In1 Mg1 Pd1 Ti1 (P4mm, no. 99), neutral V_{In}, 32-atom supercell, referenced to the pure elements
functional: N12
remark: doubtful: it includes the strain energy of another functional's geometry
defect formation energy: 1.94 eV

Hf4 Ru7 Si6 (Im-3m, no. 229), neutral V_{Hf}, 34-atom supercell, referenced to the pure elements
functional: WC
remark: doubtful: it includes the strain energy of another functional's geometry
defect formation energy: 4.73 eV

In2 S1 Se3 Zn1 (P1, no. 1), neutral Se_{S}, 35-atom supercell, referenced to the pure elements
functional: GGA-PBEsol
defect formation energy: 0.15 eV

Ga1 Pt1 Rh6 (C2/m, no. 12), neutral V_{Pt}, 32-atom supercell, referenced to the pure elements
functional: r²SCAN
defect formation energy: 1.66 eV

Cu2 Mg1 Pt1 Sc4 (R-3m, no. 166), neutral V_{Sc} (8-fold site), 32-atom supercell, referenced to the pure elements
functional: r2SCAN+SOC
remark: doubtful: it includes the strain energy of another functional's geometry
defect formation energy: 1.72 eV

Zr2Pt3NiSi4 (P-4m2), neutral Ni vacancy, 40-atom cell, from the pure elements
functional: r²SCAN
defect formation energy: 1.53 eV

Cd4S3Te (Pm), neutral Cd vacancy (site 2 of 4), 32-atom cell, from the pure elements
functional: TM
remark: doubtful: it includes the strain energy of another functional's geometry
defect formation energy: 3.38 eV

In3 Pd12 W1 (P4/mmm, no. 123), neutral In_{Pd} (site 1 of 5), 32-atom supercell, referenced to the pure elements
functional: PET-MAD-S 1.6 (machine-learned potential)
defect formation energy: 0.67 eV